Cu1 H2 K1 (C2/m, no. 12), +1% strain applied along the [001] axis | RS-DDH | computed band gap 2.9 eV
Ga6PAs3Sb2 (P-4m2) | DFT-LDA | computed band gap 0.0 eV